Simulation summary

According to r2SCAN on HSE06 geometries, a C_Si-Si_C pair in 4H-carborundum (4H polytype, charge +1, spin 1/2, on the hexagonal site of C and the quasi-cubic site of Si, about Cs symmetry, nucleus: Si with 3 C at 1.86 to 1.87 Å and 1 Si at 2.21 Å, 2.21 Å from the atom with the most spin) (remark: the isotropic part lacks core polarization) has an A_iso(²⁹Si) of 11.2 MHz and a ²⁹Si dipolar hyperfine coupling T (A∥ = a_iso + 2T) of 0.75 MHz.